Calculated properties

Q: What does r²SCAN+U give for AlCrV2O6 (space group R3)?
A: The net magnetic moment is 0.00 μB/atom.